First-principles data

crystal & space group & system & observed & functional & remark & surface energy [J/m²] \\
\hline
(001)-oriented Cu$_{4}$TiS$_{4}$ surface & No. 121 & 5.2 Å thick film & - & DFT-PBEsol & - & 0.47 \\
(101)-oriented Cu$_{2}$TlTe$_{2}$ surface & No. 139 & 3.9 Å thick film & - & SevenNet-0 (machine-learned potential) & - & 0.18 \\
(11$\bar{2}$0)-oriented HfNiSi$_{4}$ surface & No. 166 & 3.7 Å thick film & - & PET-OMAD-S (machine-learned potential) & - & 1.63 \\
orthorhombic NiGe & Pnma & (001) surface, 11.5 Å film & - & DFT-PBE & doubtful: it includes the strain energy of another functional's geometry & 1.43 \\
(11$\bar{2}$0)-oriented PdGa$_{2}$Al$_{2}$Ge surface & No. 160 & 4.3 Å thick film & - & DFT-PBE & doubtful: it includes the strain energy of another functional's geometry & 0.79 \\
(110)-oriented Al$_{2}$MnCu surface & No. 123 & 4.0 Å thick film & - & PET-OMat-S (machine-learned potential) & - & 1.47 \\
(110)-oriented CoNiSi$_{2}$ surface & No. 123 & 5.9 Å thick film & - & DFT-PBEsol & - & 1.03 \\
(100)-oriented LaAgSb$_{2}$ surface & No. 129 & 6.6 Å thick film & - & DFT-PBEsol & - & 1.05 \\
Ti & P6/mmm & (11-20) surface, 11.4 Å film & Ti (P63/mmc): mean surface energy 1.7 J/m² & DFT-PBEsol & doubtful: it includes the strain energy of another functional's geometry & 2.21 \\
(100)-oriented LiP$_{5}$ surface & No. 33 & 10.5 Å thick film & - & DFT-PBEsol & doubtful: it includes the strain energy of another functional's geometry & 0.70 \\
(010)-oriented brookite titanium dioxide surface & - & 9.2 Å thick film & TiO2 (brookite, Pbca): mean surface energy 1 J/m² (calorimetry) & DFT-PBEsol & - & 1.00 \\
MnGe (manganese monogermanide) & No. 198 & (001)-oriented surface, 9.5 Å thick film & - & DFT-PBE & - & 1.34 \\